Relaxed structures from a DFT study of a vacancy of Ge in GeO2 (P3121)

They can include metastable forms and reference structures, such as a clean host or a free molecule. Learned potentials proposed many of the starting structures, and made any amorphous part.

A periodic cell (Ge41O84, charge -2), relaxed in HSE06:
125
Lattice="-2.4936 4.3191 -11.3491 12.4682 -4.3191 0 -9.9746 -8.6383 0" pbc="T T T"
Ge -6.086 -1.96 -11.336
Ge 3.725 -1.982 -11.298
Ge -1.297 -1.771 -11.256
Ge -3.47 -6.596 -11.244
O 0.756 -4.671 -10.826
O -6.723 -0.44 -10.787
O 3.187 -0.423 -10.78
O -2.016 -0.264 -10.793
O -8.905 -4.644 -10.717
O -4.102 -5.074 -10.634
O -3.18 -7.801 -10.068
O 1.322 -7.305 -10.05
O 1.017 1.265 -10.104
O -6.122 -3.087 -10.03
O -1.362 -2.991 -9.997
O 3.667 -3.08 -9.945
Ge 7.699 -0.797 -9.76
O -3.867 1.817 -9.628
Ge -10.087 -4.277 -9.517
Ge -0.327 -4.309 -9.501
Ge 2.094 0.071 -9.518
Ge -5.148 -4.398 -9.443
Ge 4.734 -4.348 -9.429
Ge -2.943 0.395 -9.433
O -1.274 -5.7 -9.064
O 1.133 -1.289 -8.99
O -1.178 3.108 -8.972
O 3.753 -5.69 -8.937
O 6.273 -1.434 -8.927
O -3.893 -1.021 -8.925
O -6.268 -5.569 -8.84
O -1.306 -8.597 -8.467
O 0.638 -3.871 -8.111
O -4.195 -3.766 -8.128
O -1.781 0.549 -8.117
O 3.032 0.481 -8.097
O 5.666 -3.983 -8.006
O -9.248 -3.885 -8.021
Ge -1.115 -6.976 -7.867
Ge -3.664 -2.18 -7.651
Ge 1.294 -2.338 -7.62
Ge -1.147 2.072 -7.595
Ge -6.219 -6.692 -7.527
Ge 3.852 -6.686 -7.506
Ge 6.358 -2.451 -7.538
O 0.509 -6.927 -7.198
O 2.939 -2.556 -7.111
O -2.021 -2.466 -7.133
O -4.591 -7.004 -7.032
O 0.463 1.797 -6.991
O 7.926 -2.77 -6.864
O -6.999 -2.627 -6.927
O -2.011 -6.413 -6.455
O 0.462 -10.252 -6.224
O 2.926 -5.981 -6.209
O 0.481 -1.681 -6.224
O 5.458 -1.713 -6.234
O -4.483 -1.641 -6.207
O -7.005 -6.006 -6.134
Ge 1.255 -6.239 -5.796
Ge -3.59 -6.405 -5.745
Ge -1.172 -1.885 -5.736
Ge 3.816 -1.934 -5.74
Ge -8.653 -6.193 -5.631
Ge 6.38 -6.242 -5.615
Ge 8.844 -1.961 -5.633
O 0.649 -4.699 -5.255
O -4.022 -4.806 -5.169
O -1.804 -0.359 -5.22
O 3.248 -0.379 -5.194
O -1.82 -9.088 -5.144
O 3.273 -8.954 -5.086
O 5.673 -4.757 -5.096
O 1.118 -7.285 -4.399
O 3.668 -3.044 -4.418
O -3.754 -7.381 -4.306
O -8.756 -7.297 -4.286
O -1.288 -2.941 -4.347
O -6.007 -2.999 -4.25
O 8.796 -2.935 -4.193
Ge 2.177 -8.52 -3.799
Ge -4.947 -4.291 -3.776
Ge 9.809 -4.269 -3.759
Ge -0.243 -4.235 -3.832
Ge 2.265 0.038 -3.811
Ge -2.748 -8.678 -3.726
Ge 4.711 -4.247 -3.717
O 1.222 -9.88 -3.322
O -1.28 -5.533 -3.31
O 1.306 -1.311 -3.308
O -6.049 -5.528 -3.245
O 3.657 -5.541 -3.214
O 8.8 -5.54 -3.163
O 6.246 -1.315 -3.109
O 10.974 -3.868 -2.551
O -6.707 -8.143 -2.458
O 5.861 -3.94 -2.46
O 0.735 -3.831 -2.455
O -1.705 -8.161 -2.428
O 3.04 -8.072 -2.362
O -3.924 -3.834 -2.42
Ge 1.445 -10.947 -1.958
Ge 1.699 -2.437 -2.011
Ge -6.06 -6.633 -1.905
Ge -1.137 -6.6 -1.939
Ge 3.678 -6.556 -1.804
O 3.415 -2.796 -1.801
Ge -3.553 -2.248 -1.76
Ge 6.318 -2.417 -1.727
O 3.096 -11.093 -1.44
O -4.441 -6.924 -1.362
O 0.483 -6.765 -1.359
O 5.283 -6.932 -1.268
O 7.959 -2.737 -1.227
O -1.99 -2.137 -0.9
O 0.527 -10.371 -0.618
O -1.99 -5.97 -0.56
O -6.92 -5.928 -0.561
O 7.819 -6.091 -0.521
O 2.842 -5.845 -0.449
O 1.683 -1.763 -0.42
O 5.38 -1.82 -0.416
O 10.356 -5.179 -0.234
Ge 3.569 -1.949 -0.156
Ge 3.913 -10.505 -0.021

A periodic cell (Ge41O84, charge -3, net moment 1 μB), relaxed in HSE06:
125
Lattice="-2.4936 4.3191 -11.3491 12.4682 -4.3191 0 -9.9746 -8.6383 0" pbc="T T T"
Ge -6.2 -2.053 -11.347
Ge -1.266 -1.727 -11.269
O -6.901 -0.544 -10.904
O 3.5 -0.391 -10.896
O 8.39 -0.376 -10.912
O -4.174 -4.701 -10.801
O 0.798 -4.703 -10.823
O -2.068 -0.287 -10.719
O -8.868 -4.71 -10.483
O 1.177 1.166 -10.212
O -3.625 -7.315 -9.996
O 1.25 -7.35 -10.018
O 3.835 -2.967 -10.05
O -1.239 -2.913 -9.98
O -6.29 -3.074 -9.944
Ge 2.309 -0.002 -9.668
Ge -5.227 -4.35 -9.456
Ge 4.728 -4.336 -9.474
Ge -0.214 -4.219 -9.482
Ge 7.395 0.016 -9.501
Ge -10.162 -4.3 -9.423
O -4.297 1.366 -9.381
Ge -3.062 0.171 -9.313
O 1.357 -1.364 -9.128
O -6.186 -5.706 -8.989
O -1.238 -5.527 -8.962
O 3.589 -5.503 -8.864
O -3.857 -1.339 -8.875
O 6.32 -1.205 -8.948
O -1.275 3.076 -8.918
O 5.836 -4.003 -8.192
O 3.141 0.407 -8.177
O -1.606 -8.152 -8.12
O -4.261 -3.953 -8.062
O 0.755 -3.824 -8.091
O -1.817 0.478 -8.091
O -9.463 -3.739 -7.911
Ge 6.803 -2.561 -7.932
Ge 1.459 -2.29 -7.659
Ge -6.152 -6.752 -7.605
Ge -1.11 -6.579 -7.571
Ge -1.186 2.001 -7.561
Ge -3.658 -2.405 -7.539
Ge 3.652 -6.525 -7.441
O -1.986 -2.562 -7.107
O 3.077 -2.588 -7.146
O 0.469 1.782 -7.056
O -4.537 -7.043 -7.04
O -7.15 -2.511 -7.017
O 0.477 -6.65 -6.91
O 8.123 -2.845 -6.817
O 5.746 -1.872 -6.497
O 0.539 -1.561 -6.362
O -7.001 -6.025 -6.269
O -2.09 -5.98 -6.265
O 0.528 -10.269 -6.155
O 2.869 -5.799 -6.063
O -4.533 -1.858 -6.139
Ge 4.151 -1.964 -5.904
Ge -1.079 -1.855 -5.797
Ge -8.62 -6.276 -5.679
Ge -3.687 -6.313 -5.71
Ge 6.267 -6.295 -5.664
Ge 8.899 -1.967 -5.56
Ge 1.215 -5.975 -5.455
O 3.485 -0.425 -5.315
O -1.735 -0.32 -5.26
O -4.371 -4.796 -5.226
O -1.74 -9.062 -5.117
O 5.774 -4.754 -5.095
O 3.325 -9.066 -5.039
O 0.522 -4.557 -4.809
O 3.877 -2.948 -4.479
O -8.653 -7.475 -4.418
O -1.353 -2.824 -4.409
O -3.746 -7.33 -4.3
O 1.209 -7.282 -4.276
O -6.397 -3.106 -4.349
O 8.854 -2.962 -4.133
Ge 2.418 -0.119 -3.966
Ge -2.731 -8.632 -3.753
Ge 2.267 -8.539 -3.754
Ge -5.344 -4.381 -3.842
Ge 9.823 -4.367 -3.789
Ge 4.787 -4.222 -3.75
O 1.436 -1.445 -3.43
O 1.268 -9.879 -3.263
O -6.329 -5.714 -3.314
Ge -0.603 -3.977 -3.333
O -3.645 -1.352 -3.264
O -1.373 -5.561 -3.191
O 3.718 -5.493 -3.222
O 6.205 -1.27 -3.235
O -6.679 -8.311 -2.512
O -4.371 -3.975 -2.486
O 5.925 -3.893 -2.476
O 10.88 -3.93 -2.466
O -1.72 -8.198 -2.403
O 3.191 -8.064 -2.353
O 0.772 -3.821 -2.247
Ge -3.361 -2.603 -2.043
Ge 1.796 -2.447 -2.02
Ge 1.411 -11 -1.942
Ge -6.13 -6.771 -1.943
Ge -1.187 -6.634 -1.852
O -1.749 -3.161 -1.926
Ge 3.791 -6.515 -1.815
O 3.49 -2.847 -1.773
Ge 6.265 -2.317 -1.823
O 3.054 -11.146 -1.419
O -4.493 -7.016 -1.414
O 0.447 -6.797 -1.292
O 5.439 -6.822 -1.338
O 7.933 -2.527 -1.326
O 0.534 -10.395 -0.562
O 8.211 -6.254 -0.65
O -6.946 -6.108 -0.552
O -4.583 -10.277 -0.502
O 2.873 -5.822 -0.498
O 1.811 -1.629 -0.479
O -2.06 -6.116 -0.441
Ge 6.556 -6.274 -0.108
Ge 3.623 -1.911 -0.139
Ge -1.107 -10.561 -0.011
Ge 3.881 -10.576 0

A periodic cell (Ge41O84, charge -4), relaxed in HSE06:
125
Lattice="-2.4936 4.3191 -11.3491 12.4682 -4.3191 0 -9.9746 -8.6383 0" pbc="T T T"
Ge 1.356 -6.284 -11.337
Ge -6.167 -2.109 -11.329
Ge -1.244 -1.729 -11.277
Ge -3.465 -6.476 -11.233
O 7.637 0.635 -11.028
O -4.209 -4.833 -10.895
O -6.894 -0.601 -10.908
O 3.492 -0.425 -10.899
O 0.814 -4.718 -10.792
O -2.048 -0.295 -10.711
O -8.866 -4.726 -10.508
O 1.168 1.14 -10.221
O 3.82 -3.015 -10.086
O 1.244 -7.382 -10.005
O -1.225 -2.909 -9.984
O -6.207 -3.119 -9.933
Ge 2.313 -0.013 -9.669
O -4.029 -7.015 -9.559
Ge -5.167 -4.469 -9.516
Ge 4.734 -4.364 -9.494
Ge -0.221 -4.227 -9.475
Ge -10.151 -4.326 -9.435
Ge 7.085 0.28 -9.424
O -4.312 1.305 -9.417
Ge -3.063 0.132 -9.31
O 1.357 -1.37 -9.116
O 6.312 -1.22 -9.065
O -1.252 -5.526 -8.953
O -6.324 -5.584 -8.858
O 3.596 -5.527 -8.87
O -3.847 -1.381 -8.886
O -1.255 3.04 -8.936
O 5.828 -3.981 -8.216
O 3.157 0.404 -8.194
O -1.706 -8.137 -8.126
O -4.183 -4.035 -8.118
O 0.742 -3.828 -8.078
O -1.83 0.461 -8.08
Ge 6.834 -2.546 -8.03
O -9.464 -3.763 -7.918
Ge -6.136 -6.754 -7.606
Ge -1.154 -6.589 -7.563
Ge -3.654 -2.479 -7.574
Ge 1.451 -2.295 -7.648
Ge -1.19 1.985 -7.563
Ge 3.649 -6.548 -7.449
O -1.979 -2.565 -7.117
O 3.069 -2.6 -7.139
O -7.158 -2.515 -7.009
O 0.457 1.759 -7.04
O -4.577 -7.13 -6.939
O 0.44 -6.678 -6.913
O 8.119 -2.821 -6.867
O 5.752 -1.838 -6.566
O 0.528 -1.56 -6.357
O 0.509 -10.258 -6.181
O -6.991 -6.097 -6.225
O -2.116 -5.986 -6.243
O -4.532 -1.928 -6.17
O 2.846 -5.814 -6.088
Ge 4.177 -1.96 -5.933
Ge -1.096 -1.85 -5.798
Ge -3.7 -6.352 -5.665
Ge -8.617 -6.296 -5.67
Ge 6.277 -6.315 -5.665
Ge 8.879 -1.963 -5.59
Ge 1.199 -5.998 -5.468
O 3.487 -0.439 -5.321
O -4.388 -4.827 -5.213
O -1.741 -0.319 -5.247
O -1.763 -9.064 -5.133
O 3.359 -9.059 -5.066
O 5.815 -4.767 -5.085
O 0.522 -4.576 -4.816
O 3.933 -2.942 -4.498
O -8.659 -7.494 -4.405
O -1.361 -2.847 -4.428
O 1.215 -7.304 -4.293
O -6.4 -3.122 -4.347
O -3.739 -7.356 -4.244
O 8.821 -2.965 -4.169
Ge 2.422 -0.132 -3.973
Ge 2.281 -8.563 -3.78
Ge -5.352 -4.398 -3.831
Ge 9.818 -4.338 -3.773
Ge -2.709 -8.661 -3.725
Ge 4.823 -4.216 -3.744
O 1.351 -9.954 -3.353
O 1.446 -1.466 -3.443
O -6.331 -5.723 -3.276
Ge -0.609 -3.985 -3.34
O -3.64 -1.348 -3.277
O -1.376 -5.565 -3.191
O 3.734 -5.488 -3.243
O 6.291 -1.326 -3.165
O -6.674 -8.332 -2.516
O -4.352 -3.983 -2.5
O 5.935 -3.922 -2.45
O 10.858 -3.883 -2.461
O -1.657 -8.206 -2.427
O 3.19 -8.063 -2.373
O 0.768 -3.83 -2.258
Ge -3.358 -2.599 -2.058
Ge 1.8 -2.462 -2.03
Ge 1.328 -10.935 -1.896
Ge -6.127 -6.8 -1.92
Ge -1.16 -6.648 -1.858
O -1.741 -3.147 -1.937
Ge 3.798 -6.517 -1.84
O 3.487 -2.876 -1.785
Ge 6.365 -2.379 -1.744
O 2.975 -11.159 -1.368
O -4.493 -7.057 -1.391
O 5.444 -6.838 -1.365
O 0.483 -6.754 -1.323
O 7.965 -2.724 -1.196
O 0.399 -10.021 -0.765
O 8.208 -6.291 -0.657
O -4.573 -10.327 -0.486
O -6.974 -6.148 -0.545
O -2.044 -6.12 -0.461
O 2.898 -5.831 -0.503
O 1.817 -1.646 -0.489
Ge 3.636 -1.938 -0.154
Ge 6.554 -6.299 -0.124
